DFT results

AgAlO2 [Pna21] (-3.6% biaxial strain in the (001) plane) was studied in DFT-PBEsol, where its frequency of the lowest Γ-point optical mode (negative values denote imaginary frequencies) equals 53.58 1/cm.
CaPt3Ga4 [P4/mmm] was studied in PET-OMAD-S (machine-learned potential), where its frequency of the lowest Γ-point optical mode (negative values denote imaginary frequencies) equals 53.74 1/cm.